Simulation summary

Q: What does HISS give for an O₂Si-back-bonded Si dangling bond near the SiO$_{2}$/Si(110) interface (1.4 Å into the amorphous SiO2 from interface 1, total charge -1, reaction: Si-H + H in a bond of the channel → bare Si + H2) (remark: one path at one site in one model; the bonds that change differ from those named; the products have a lower arrangement; the same calculation in HSE06 missed its lab check)?
A: The energy of the final state relative to the neutral dangling bond alone, H2 in the gas and an electron at the conduction edge of Si is 0.97 eV.